{"compound": "Ta4AsP3", "space_group": "C2", "method": "PBEsol", "density [g/cm³]": 11.65, "mean distance to the nearest neighbour [Å]": 2.521, "lattice constant a [Å]": 4.732, "lattice constant b [Å]": 11.36, "lattice constant c [Å]": 4.731, "β of the conventional cell [°]": 90.40}
{"compound": "hexagonal Y3ScB8", "space_group": "P6/mmm, No. 191", "method": "r2SCAN", "density [g/cm³]": 4.725, "mean distance to the nearest neighbour [Å]": 2.129, "lattice constant a [Å]": 6.531, "lattice constant c [Å]": 3.788, "mean distance from Sc to its 12 nearest neighbours [Å]": 2.639, "mean distance from Y to its 12 nearest neighbours [Å]": 2.684}
{"compound": "monoclinic TiSnSi8C10", "space_group": "Pm, No. 6", "method": "LDA", "density [g/cm³]": 3.889, "mean distance to the nearest neighbour [Å]": 1.893, "lattice constant a [Å]": 5.369, "lattice constant b [Å]": 3.125, "lattice constant c [Å]": 13.13, "β of the conventional cell [°]": 97.58}
{"compound": "monoclinic ordered Si1.5Ge1.5N4", "space_group": "Pm, No. 6", "method": "PBEsol", "density [g/cm³]": 4.316, "mean distance to the nearest neighbour [Å]": 1.762, "lattice constant a [Å]": 7.813, "lattice constant b [Å]": 2.994, "lattice constant c [Å]": 7.845, "β of the conventional cell [°]": 119.7}
{"compound": "tetragonal ordered InSb0.5As0.25P0.25", "space_group": "P-42m, No. 111", "method": "PBE", "density [g/cm³]": 5.228, "mean distance to the nearest neighbour [Å]": 2.699, "lattice constant a [Å]": 6.348, "lattice constant c [Å]": 6.375, "mean distance from P to its 4 nearest neighbours [Å]": 2.643, "mean distance from Sb to its 4 nearest neighbours [Å]": 2.832}
{"compound": "Pb2SnSTe2", "space_group": "Cm", "method": "r2SCAN", "density [g/cm³]": 7.084, "mean distance to the nearest neighbour [Å]": 2.945, "lattice constant a [Å]": 23.27, "lattice constant b [Å]": 4.442, "lattice constant c [Å]": 7.895, "β of the conventional cell [°]": 109.5}
{"compound": "LaScBiAlO6", "space_group": "R3", "method": "PBE", "density [g/cm³]": 6.397, "mean distance to the nearest neighbour [Å]": 2.051, "lattice constant a [Å]": 5.773, "lattice constant c [Å]": 13.92, "mean distance from Sc to its 6 nearest neighbours [Å]": 2.173, "mean distance from La to its 6 nearest neighbours [Å]": 2.490}
{"compound": "orthorhombic ordered Sc0.5In0.25Ga0.25N", "space_group": "Pmm2, No. 25", "method": "PBEsol", "density [g/cm³]": 6.147, "mean distance to the nearest neighbour [Å]": 2.192, "lattice constant a [Å]": 3.174, "lattice constant b [Å]": 4.504, "lattice constant c [Å]": 6.246, "mean distance from In to its 6 nearest neighbours [Å]": 2.264}
{"compound": "tetragonal TaNb2B2", "space_group": "P4/mbm, No. 127", "method": "PBE", "density [g/cm³]": 10.12, "mean distance to the nearest neighbour [Å]": 2.238, "lattice constant a [Å]": 6.208, "lattice constant c [Å]": 3.307, "mean distance from Nb to its 6 nearest neighbours [Å]": 2.476, "mean distance from Ta to its 6 nearest neighbours [Å]": 2.627}
{"compound": "rhombohedral ordered ScAl0.5Ga0.5O3", "space_group": "R3, No. 146", "method": "PBEsol", "density [g/cm³]": 4.608, "mean distance to the nearest neighbour [Å]": 1.937, "lattice constant a [Å]": 5.117, "lattice constant c [Å]": 13.47, "mean distance from Al to its 6 nearest neighbours [Å]": 1.933, "mean distance from Ga to its 6 nearest neighbours [Å]": 2.014}
{"compound": "orthorhombic TeSe3", "space_group": "Cmmm, No. 65", "method": "PBEsol", "density [g/cm³]": 6.328, "mean distance to the nearest neighbour [Å]": 2.862, "mean distance from Te to its 6 nearest neighbours [Å]": 2.895, "mean distance from Se to its 6 nearest neighbours [Å]": 2.877}
{"compound": "orthorhombic ordered BaSn0.5Ge2.5", "space_group": "Amm2, No. 38", "method": "LDA", "density [g/cm³]": 6.253, "mean distance to the nearest neighbour [Å]": 2.782, "lattice constant a [Å]": 5.115, "lattice constant b [Å]": 6.802, "lattice constant c [Å]": 11.55, "mean distance from Sn to its 10 nearest neighbours [Å]": 3.125}